infinite-layer SrCuO2 (P4/mmm), Ce substituting for Sr, 1 in 8 / HSE (remark: doubtful) / DOS near EF (about ±0.4 eV) 0.119 states/eV per atom